First-principles data

formula  symmetry  system  theory  remark  result
triclinic C₉H₉NO₂  #2  -2.4% biaxial strain parallel to (001)  r2SCAN+D3(BJ)-ATM  doubtful  average electron effective mass 1.46 m₀
RhCo2Ni8  C2/m  -1.6% biaxial strain in the (010) plane  GGA-PBEsol  -  maximum distance from Ni to its first-shell neighbors 2.520 Å; out-of-plane strain ε_⊥ for the (010) orientation 1.863 %
Ti2Hf2O7  C2/m  on the lattice of Lu2Hf2O7  GGA-PBEsol  -  computed band gap 0.0 eV
tetragonal Y₂Cu₄As₅  #139  uniaxial [110] strain of -0.8%  PET-MAD-S 1.6 (machine-learned potential)  -  atomic volume 18 A^3/atom
rhombohedral Co₂Al₅  #166  AFM, alternating (11-20) planes  GGA-PBEsol  -  electronic DOS in a window of about ±0.4 eV centered on the Fermi energy 0.685 states/eV per atom; maximum local spin moment 0.000 Bohr magnetons; relative energy (reference: run with ferromagnetic initial moments) 17.02 meV per Co atom
orthorhombic Nb₃VCr₂Co₂  #65  -  HSE12s  -  electronic DOS in a window of about ±0.4 eV centered on the Fermi energy 0.508 states/eV per atom
Sc3Ga2Al2N7  R3m  -1.2% uniaxial strain along [11-20]  HSE  -  cell length a 3.039 Å; length of lattice vector c 51.81 Å; volumetric mass density 5.166 g/cm³; mean nearest-neighbor separation 2.112 Å; minimum distance from Ga to its nearest neighbors 2.099 Å; maximum distance from Ga to its first-shell neighbors 2.168 Å
tetragonal Na₂H₄BO₄Cl  #129  -  AM05  doubtful: it includes the strain energy of another functional's geometry  formation enthalpy -1.7 eV/atom
orthorhombic SrCaZnP₂  #36  -2% biaxial strain parallel to (001)  HSE  -  cell length a 4.073 Å; lattice parameter b 15.88 Å; length of lattice vector c 7.124 Å; volumetric mass density 3.675 g/cm³; mean nearest-neighbor separation 2.641 Å; minimum distance from P to its nearest neighbors 2.416 Å
orthorhombic Ti₆TaAl₅  #65  -  HSE  -  computed band gap 0.0 eV
Ge5Si2C7  R3m  -  TM  -  computed band gap 0.0 eV
monoclinic Lu₂ScAlO₆  #12  uniaxial [010] strain of +1.5%  GGA-PBEsol  -  direction-averaged hole mass m_h (harmonic mean) 1.257 m₀; strain energy 1.952 meV per atom; axial stress under uniaxial loading (tensile positive) 3.763 GPa
rhombohedral Cd₃HgZn₄Se₈  #160  -  PET-OMat-S (machine-learned potential)  -  lowest zone-center optical phonon frequency (negative if imaginary) 18.11 cm^-1
monoclinic PbTi₄O₉  #5  -  evGW@r2SCAN  -  computed band gap 5.8 eV
hexagonal InAl₁₁O₁₇  #194  -  GGA-PBEsol  -  static ε_r 15
CsCl-type IrAl  -  +0.75% biaxial strain parallel to (111)  HSE  -  strain energy 2.297 meV per atom; average in-plane normal stress (+ tensile, − compressive) 3.639 GPa